r²SCAN+rVV10 run on amorphous Al3O3N, reaction Al-N + H2 → Al-H + H-N of one molecule with one Al-N bond, at one 1.89 Å bond picked as typical, with the attacked Al bonded to 1 O and 3 N, and the leaving N to 4 Al at angles of 82°, 88° and 114° to the bond, in the product (remark: a learned potential made the glass; other bonds change too; the attacked bond doesn't fully break) finished: attacked-Al Bader charge = 2.43 e, Bader charge on the leaving N atom = -2.01 e, Bader charge of the molecule's attacking hydrogen = -0.80 e, Bader charge on the transferred H atom = 0.40 e